DFT results

At the WC level, a Hg substitutional on Al (Hg_Al) (site 4 of 6) in ordered Sc₀.₂₅Al₀.₇₅N (P3m1) (1 in every 18 substituted) (remark: doubtful: the moment doesn't fit the electron count, so bands are partly filled on this k-mesh) shows a net spin magnetization integrated over the cell of 0.858 μ_B and a maximum spin magnetic moment on a single atom of 0.166 μ_B.
At the GGA-PBEsol level, a (100) slab of Fe-Rh-Ni compound FeRhNi₂ (I4/mmm) (7.1 Å thick film) shows an electron work function of 4.8 eV.
At the HSE level, a substitutional Hf impurity (Hf_Ag) in hcp elemental silver (1 in every 36 substituted) (remark: doubtful: it includes the strain energy of another functional's geometry) shows a substitutional energy of 0.6 eV.
At the r²SCAN level, As substituting for Se (site 2 of 2) in Zn6SSe2Te3 (Cm) (1 in 4) shows an a-axis length of 21.53 Å, a b lattice parameter of 4.110 Å, a c of 7.195 Å, an average nearest-neighbor distance at the 4-coordinate dopant site of 2.399 Å and a change in average atomic volume of -0.642 %.